1. ZB gallium arsenide, Pt_{Ga} defect, net charge +1 per defect, number density 1 x 10^20/cm^3, scattering by free charge carriers excluded: PBEsol (partly with r2SCAN force constants) + T-matrix and Boltzmann transport (remark: the same calculation in r2SCAN missed its lab check on dopants that give free carriers; the defect's scattering is probably a little low; rough, as its electronic state depends on the k-points; the force constants are rough; sensitive to a small gap between the defect's levels) average inverse relaxation time for phonon-defect scattering at 0.5 THz (force-constant change ΔK only) 0.89 ns⁻¹, average inverse relaxation time for phonon-defect scattering at 1 THz (force-constant change ΔK only) 65 ns⁻¹, average inverse relaxation time for phonon-defect scattering at 1.5 THz (force-constant change ΔK only) 99 ns⁻¹, average inverse relaxation time for phonon-defect scattering at 2 THz (force-constant change ΔK only) 65 ns⁻¹, average inverse relaxation time for phonon-defect scattering at 3 THz (force-constant change ΔK only) 54 ns⁻¹, average inverse relaxation time for phonon-defect scattering at 4 THz (force-constant change ΔK only) 14 ns⁻¹
2. beta-silicon nitride (P6₃/m), Ga_{Si} defect, charge state q = 0, spin S = 1/2, defect density 1×10²⁰ cm⁻³: HSE06 (partly with r2SCAN force constants) + T-matrix and Boltzmann transport (remark: the same calculation in r2SCAN missed its lab check; leaves out scattering by the defect's spin or reorientation; this method makes the pure crystal's conductivity far too high) average inverse relaxation time for phonon-defect scattering at 2 THz (force-constant change ΔK only) 0.63 ns⁻¹, average inverse relaxation time for phonon-defect scattering at 3 THz (force-constant change ΔK only) 7.9 ns⁻¹, average inverse relaxation time for phonon-defect scattering at 4 THz (force-constant change ΔK only) 12 ns⁻¹, average inverse relaxation time for phonon-defect scattering at 6 THz (force-constant change ΔK only) 95 ns⁻¹, average inverse relaxation time for phonon-defect scattering at 8 THz (force-constant change ΔK only) 150 ns⁻¹, average inverse relaxation time for phonon-defect scattering at 12 THz (force-constant change ΔK only) 120 ns⁻¹
3. zinc-blende ZnSe (F-43m), Ga on Zn's site, charge +1, no free-carrier scattering, 1e20 defects/cm³: PBEsol (partly with r2SCAN force constants) + T-matrix and Boltzmann transport (remark: the same calculation in r2SCAN missed its lab check on dopants that give free carriers; the defect's scattering is probably a little low) average inverse relaxation time for phonon-defect scattering at 0.5 THz (force-constant change ΔK only) 0.0087 ns⁻¹, average inverse relaxation time for phonon-defect scattering at 1 THz (force-constant change ΔK only) 0.13 ns⁻¹, average inverse relaxation time for phonon-defect scattering at 1.5 THz (force-constant change ΔK only) 2.0 ns⁻¹, average inverse relaxation time for phonon-defect scattering at 2 THz (force-constant change ΔK only) 20 ns⁻¹, average inverse relaxation time for phonon-defect scattering at 3 THz (force-constant change ΔK only) 25 ns⁻¹
4. indium gallium zinc oxide (ZnInGaO₄) (R3m), Fe_{In} defect, modeled as ordered, net defect charge +1 e, 2S = 4, defects at 1 × 10²⁶ m⁻³, scattering by free carriers omitted: PBEsol (partly with r2SCAN force constants) + T-matrix and Boltzmann transport (remark: the same calculation in r2SCAN missed its lab check on dopants that give free carriers; the defect's scattering is probably a little low; leaves out scattering by the defect's spin or reorientation; the change in the bonds probably reaches beyond the atoms calculated; the real, disordered material conducts heat much less well) average inverse relaxation time for phonon-defect scattering at 0.5 THz (force-constant change ΔK only) 0.098 ns⁻¹, average inverse relaxation time for phonon-defect scattering at 1 THz (force-constant change ΔK only) 1.8 ns⁻¹, average inverse relaxation time for phonon-defect scattering at 1.5 THz (force-constant change ΔK only) 12 ns⁻¹, average inverse relaxation time for phonon-defect scattering at 2 THz (force-constant change ΔK only) 68 ns⁻¹, average inverse relaxation time for phonon-defect scattering at 3 THz (force-constant change ΔK only) 48 ns⁻¹, average inverse relaxation time for phonon-defect scattering at 4 THz (force-constant change ΔK only) 73 ns⁻¹
5. alpha-gallium nitride, Pd_{Ga} defect, neutral defect with 3 unpaired electrons, concentration 1 × 10²⁰ cm⁻³: HSE06 (partly with r2SCAN force constants) + T-matrix and Boltzmann transport (remark: the same calculation in r2SCAN missed its lab check; leaves out scattering by the defect's spin or reorientation) average inverse relaxation time for phonon-defect scattering at 1 THz (force-constant change ΔK only) 0.028 ns⁻¹, average inverse relaxation time for phonon-defect scattering at 1.5 THz (force-constant change ΔK only) 0.16 ns⁻¹, average inverse relaxation time for phonon-defect scattering at 2 THz (force-constant change ΔK only) 0.60 ns⁻¹, average inverse relaxation time for phonon-defect scattering at 3 THz (force-constant change ΔK only) 6.9 ns⁻¹, average inverse relaxation time for phonon-defect scattering at 4 THz (force-constant change ΔK only) 79 ns⁻¹, average inverse relaxation time for phonon-defect scattering at 6 THz (force-constant change ΔK only) 39 ns⁻¹
6. α-Ga2O3 (R-3c), Mg on Ga's site, charge +1, no free-carrier scattering, 1e20 defects/cm³: r2SCAN + T-matrix and Boltzmann transport (remark: this method missed its lab check on dopants that give free carriers; the defect's scattering is probably a little low) average inverse relaxation time for phonon-defect scattering at 1.5 THz (force-constant change ΔK only) 2.1 ns⁻¹, average inverse relaxation time for phonon-defect scattering at 2 THz (force-constant change ΔK only) 7.2 ns⁻¹, average inverse relaxation time for phonon-defect scattering at 3 THz (force-constant change ΔK only) 55 ns⁻¹, average inverse relaxation time for phonon-defect scattering at 4 THz (force-constant change ΔK only) 100 ns⁻¹, average inverse relaxation time for phonon-defect scattering at 6 THz (force-constant change ΔK only) 98 ns⁻¹, average inverse relaxation time for phonon-defect scattering at 8 THz (force-constant change ΔK only) 140 ns⁻¹
7. cubic aluminum arsenide, Cr_{Al} defect, q = -1, S = 4/2, without phonon–carrier scattering, n_def = 1×10²⁰ cm⁻³: HSE06 (partly with r2SCAN force constants) + T-matrix and Boltzmann transport (remark: the same calculation in r2SCAN missed its lab check on dopants that give free carriers; the defect's scattering is probably a little low; leaves out scattering by the defect's spin or reorientation; from a small supercell, whose images affect the defect strongly; the force constants are rough) average inverse relaxation time for phonon-defect scattering at 0.5 THz (force-constant change ΔK only) 0.45 ns⁻¹, average inverse relaxation time for phonon-defect scattering at 1 THz (force-constant change ΔK only) 23 ns⁻¹, average inverse relaxation time for phonon-defect scattering at 1.5 THz (force-constant change ΔK only) 170 ns⁻¹, average inverse relaxation time for phonon-defect scattering at 2 THz (force-constant change ΔK only) 130 ns⁻¹, average inverse relaxation time for phonon-defect scattering at 3 THz (force-constant change ΔK only) 77 ns⁻¹, average inverse relaxation time for phonon-defect scattering at 4 THz (force-constant change ΔK only) 61 ns⁻¹
8. alpha-alumina, Mnᵢ defect, q = +3, S = 2/2, without phonon–carrier scattering, n_def = 1×10²⁰ cm⁻³: HSE06 (partly with r2SCAN force constants) + T-matrix and Boltzmann transport (remark: the same calculation in r2SCAN missed its lab check on dopants that give free carriers; the defect's scattering is probably a little low; leaves out scattering by the defect's spin or reorientation) average inverse relaxation time for phonon-defect scattering at 2 THz (force-constant change ΔK only) 2.3 ns⁻¹, average inverse relaxation time for phonon-defect scattering at 3 THz (force-constant change ΔK only) 12 ns⁻¹, average inverse relaxation time for phonon-defect scattering at 4 THz (force-constant change ΔK only) 39 ns⁻¹, average inverse relaxation time for phonon-defect scattering at 6 THz (force-constant change ΔK only) 230 ns⁻¹, average inverse relaxation time for phonon-defect scattering at 8 THz (force-constant change ΔK only) 230 ns⁻¹, average inverse relaxation time for phonon-defect scattering at 12 THz (force-constant change ΔK only) 240 ns⁻¹
9. diamond-cubic germanium, S_{Ge} defect, net charge +2 per defect, number density 1 x 10^20/cm^3, scattering by free charge carriers excluded: r2SCAN + T-matrix and Boltzmann transport (remark: this method missed its lab check on dopants that give free carriers) average inverse relaxation time for phonon-defect scattering at 0.5 THz (force-constant change ΔK only) 0.023 ns⁻¹, average inverse relaxation time for phonon-defect scattering at 1 THz (force-constant change ΔK only) 0.38 ns⁻¹, average inverse relaxation time for phonon-defect scattering at 1.5 THz (force-constant change ΔK only) 2.3 ns⁻¹, average inverse relaxation time for phonon-defect scattering at 2 THz (force-constant change ΔK only) 16 ns⁻¹, average inverse relaxation time for phonon-defect scattering at 3 THz (force-constant change ΔK only) 25 ns⁻¹, average inverse relaxation time for phonon-defect scattering at 4 THz (force-constant change ΔK only) 88 ns⁻¹
10. 4H-silicon carbide (P6₃mc), Ta_{C} defect, 4H phase, k site of the C sublattice, net charge +3, off-center relaxation of Ta to a vacancy–interstitial-type geometry, N_def = 1 x 10^20 cm^-3, no phonon scattering by free electrons or holes: r2SCAN + T-matrix and Boltzmann transport (remark: this method missed its lab check on dopants that give free carriers; the defect's scattering is probably a little low) average inverse relaxation time for phonon-defect scattering at 2 THz (force-constant change ΔK only) 0.53 ns⁻¹, average inverse relaxation time for phonon-defect scattering at 3 THz (force-constant change ΔK only) 3.2 ns⁻¹, average inverse relaxation time for phonon-defect scattering at 4 THz (force-constant change ΔK only) 15 ns⁻¹, average inverse relaxation time for phonon-defect scattering at 6 THz (force-constant change ΔK only) 300 ns⁻¹, average inverse relaxation time for phonon-defect scattering at 8 THz (force-constant change ΔK only) 200 ns⁻¹, average inverse relaxation time for phonon-defect scattering at 12 THz (force-constant change ΔK only) 230 ns⁻¹
11. wurtzite zinc oxide, Pd_{Zn} defect, q = +1, S = 3/2, without phonon–carrier scattering, n_def = 1×10²⁰ cm⁻³: r2SCAN + T-matrix and Boltzmann transport (remark: this method missed its lab check on dopants that give free carriers; the defect's scattering is probably a little low; leaves out scattering by the defect's spin or reorientation; the longest shear waves are probably too slow) average inverse relaxation time for phonon-defect scattering at 0.5 THz (force-constant change ΔK only) 0.034 ns⁻¹, average inverse relaxation time for phonon-defect scattering at 1 THz (force-constant change ΔK only) 0.45 ns⁻¹
12. zinc-blende GaSb (F-43m), O on Sb's site, charge -1, O relaxed off the site, no free-carrier scattering, 1e20 defects/cm³: PBEsol (partly with r2SCAN force constants) + T-matrix and Boltzmann transport (remark: the same calculation in r2SCAN missed its lab check on dopants that give free carriers; the defect's scattering is probably a little low; from a small supercell, whose images affect the defect strongly; the host's gap nearly or wholly closes in this functional; sensitive to a small gap between the defect's levels) average inverse relaxation time for phonon-defect scattering at 0.5 THz (force-constant change ΔK only) 0.77 ns⁻¹, average inverse relaxation time for phonon-defect scattering at 1 THz (force-constant change ΔK only) 42 ns⁻¹, average inverse relaxation time for phonon-defect scattering at 1.5 THz (force-constant change ΔK only) 80 ns⁻¹, average inverse relaxation time for phonon-defect scattering at 2 THz (force-constant change ΔK only) 110 ns⁻¹, average inverse relaxation time for phonon-defect scattering at 3 THz (force-constant change ΔK only) 110 ns⁻¹
13. zinc-blende AlP (F-43m), interstitial Ni, neutral, 1e20 defects/cm³: PBEsol (partly with r2SCAN force constants) + T-matrix and Boltzmann transport (remark: the same calculation in r2SCAN missed its lab check) average inverse relaxation time for phonon-defect scattering at 1 THz (force-constant change ΔK only) 0.014 ns⁻¹, average inverse relaxation time for phonon-defect scattering at 1.5 THz (force-constant change ΔK only) 0.11 ns⁻¹, average inverse relaxation time for phonon-defect scattering at 2 THz (force-constant change ΔK only) 0.62 ns⁻¹, average inverse relaxation time for phonon-defect scattering at 3 THz (force-constant change ΔK only) 56 ns⁻¹, average inverse relaxation time for phonon-defect scattering at 4 THz (force-constant change ΔK only) 78 ns⁻¹, average inverse relaxation time for phonon-defect scattering at 6 THz (force-constant change ΔK only) 55 ns⁻¹
14. wurtzite beryllium oxide, La_{Be} defect, net charge +1 per defect, number density 1 x 10^20/cm^3, scattering by free charge carriers excluded: HSE06 (partly with r2SCAN force constants) + T-matrix and Boltzmann transport (remark: the same calculation in r2SCAN missed its lab check on dopants that give free carriers; the defect's scattering is probably a little low) average inverse relaxation time for phonon-defect scattering at 3 THz (force-constant change ΔK only) 6.5 ns⁻¹, average inverse relaxation time for phonon-defect scattering at 4 THz (force-constant change ΔK only) 34 ns⁻¹, average inverse relaxation time for phonon-defect scattering at 6 THz (force-constant change ΔK only) 300 ns⁻¹, average inverse relaxation time for phonon-defect scattering at 8 THz (force-constant change ΔK only) 200 ns⁻¹, average inverse relaxation time for phonon-defect scattering at 12 THz (force-constant change ΔK only) 150 ns⁻¹, average inverse relaxation time for phonon-defect scattering at 16 THz (force-constant change ΔK only) 160 ns⁻¹
15. zinc blende boron monophosphide (F-43m), Cu replacing B, charge state -2, free-carrier scattering neglected, defect concentration 1 × 10²⁰ cm⁻³: PBEsol (partly with r2SCAN force constants) + T-matrix and Boltzmann transport (remark: the same calculation in r2SCAN missed its lab check on dopants that give free carriers; from a small supercell, whose images affect the defect strongly) average inverse relaxation time for phonon-defect scattering at 1.5 THz (force-constant change ΔK only) 0.053 ns⁻¹, average inverse relaxation time for phonon-defect scattering at 2 THz (force-constant change ΔK only) 0.17 ns⁻¹, average inverse relaxation time for phonon-defect scattering at 3 THz (force-constant change ΔK only) 0.92 ns⁻¹, average inverse relaxation time for phonon-defect scattering at 4 THz (force-constant change ΔK only) 3.6 ns⁻¹, average inverse relaxation time for phonon-defect scattering at 6 THz (force-constant change ΔK only) 100 ns⁻¹, average inverse relaxation time for phonon-defect scattering at 8 THz (force-constant change ΔK only) 120 ns⁻¹
16. zinc telluride (ZnTe) (F4̄3m), Sn_{Zn} defect, q = 0, Sn displaced into an interstitial–vacancy-like geometry, n_def = 1 × 10²⁰ cm⁻³: HSE06 (partly with r2SCAN force constants) + T-matrix and Boltzmann transport (remark: the same calculation in r2SCAN missed its lab check) average inverse relaxation time for phonon-defect scattering at 0.5 THz (force-constant change ΔK only) 0.40 ns⁻¹, average inverse relaxation time for phonon-defect scattering at 1 THz (force-constant change ΔK only) 15 ns⁻¹, average inverse relaxation time for phonon-defect scattering at 1.5 THz (force-constant change ΔK only) 77 ns⁻¹, average inverse relaxation time for phonon-defect scattering at 2 THz (force-constant change ΔK only) 85 ns⁻¹
17. zinc-blende boron nitride, Zr_{B} defect, charge state q = 0, spin S = 1/2, defect density 1×10²⁰ cm⁻³: PBEsol (partly with r2SCAN force constants) + T-matrix and Boltzmann transport (remark: the same calculation in r2SCAN missed its lab check; leaves out scattering by the defect's spin or reorientation; from a small supercell, whose images affect the defect strongly; the force constants are rough; sensitive to a small gap between the defect's levels) average inverse relaxation time for phonon-defect scattering at 3 THz (force-constant change ΔK only) 1.9 ns⁻¹, average inverse relaxation time for phonon-defect scattering at 4 THz (force-constant change ΔK only) 9.0 ns⁻¹, average inverse relaxation time for phonon-defect scattering at 6 THz (force-constant change ΔK only) 260 ns⁻¹, average inverse relaxation time for phonon-defect scattering at 8 THz (force-constant change ΔK only) 220 ns⁻¹, average inverse relaxation time for phonon-defect scattering at 12 THz (force-constant change ΔK only) 190 ns⁻¹, average inverse relaxation time for phonon-defect scattering at 16 THz (force-constant change ΔK only) 150 ns⁻¹
18. tetragonal rutile tin dioxide, Fe_{Sn} defect, q = -1, S = 5/2, without phonon–carrier scattering, n_def = 1×10²⁰ cm⁻³: PBEsol (partly with r2SCAN force constants) + T-matrix and Boltzmann transport (remark: the same calculation in r2SCAN missed its lab check on dopants that give free carriers; the defect's scattering is probably a little low; leaves out scattering by the defect's spin or reorientation) average inverse relaxation time for phonon-defect scattering at 1.5 THz (force-constant change ΔK only) 0.23 ns⁻¹, average inverse relaxation time for phonon-defect scattering at 2 THz (force-constant change ΔK only) 0.99 ns⁻¹, average inverse relaxation time for phonon-defect scattering at 3 THz (force-constant change ΔK only) 40 ns⁻¹, average inverse relaxation time for phonon-defect scattering at 4 THz (force-constant change ΔK only) 37 ns⁻¹, average inverse relaxation time for phonon-defect scattering at 6 THz (force-constant change ΔK only) 27 ns⁻¹, average inverse relaxation time for phonon-defect scattering at 8 THz (force-constant change ΔK only) 45 ns⁻¹
19. monoclinic hafnium oxide, Pᵢ defect, net charge +3 per defect, number density 1 x 10^20/cm^3, scattering by free charge carriers excluded: HSE06 (partly with r2SCAN force constants) + T-matrix and Boltzmann transport (remark: the same calculation in r2SCAN missed its lab check on dopants that give free carriers; the defect's scattering is probably a little low; the host's anharmonic force constants fit less well than usual) average inverse relaxation time for phonon-defect scattering at 1.5 THz (force-constant change ΔK only) 6.9 ns⁻¹, average inverse relaxation time for phonon-defect scattering at 2 THz (force-constant change ΔK only) 27 ns⁻¹, average inverse relaxation time for phonon-defect scattering at 3 THz (force-constant change ΔK only) 120 ns⁻¹, average inverse relaxation time for phonon-defect scattering at 4 THz (force-constant change ΔK only) 150 ns⁻¹, average inverse relaxation time for phonon-defect scattering at 6 THz (force-constant change ΔK only) 170 ns⁻¹, average inverse relaxation time for phonon-defect scattering at 8 THz (force-constant change ΔK only) 200 ns⁻¹
20. monoclinic zirconia, Mg_{Zr} defect, net charge -2 per defect, number density 1 x 10^20/cm^3, scattering by free charge carriers excluded: HSE06 (partly with r2SCAN force constants) + T-matrix and Boltzmann transport (remark: the same calculation in r2SCAN missed its lab check on dopants that give free carriers; the defect's scattering is probably a little low; the host's anharmonic force constants fit less well than usual) average inverse relaxation time for phonon-defect scattering at 6 THz (force-constant change ΔK only) 100 ns⁻¹